Simulation summary

* YSc3Al2N6 (Pm): DFT-r2SCAN mean distance from Sc to its 6 nearest neighbours 2.270 Å, mean distance from Al to its 6 nearest neighbours 2.247 Å
* YScAl4N6 (Pm): DFT-r2SCAN mean distance from Sc to its 6 nearest neighbours 2.273 Å, mean distance from Al to its 6 nearest neighbours 2.149 Å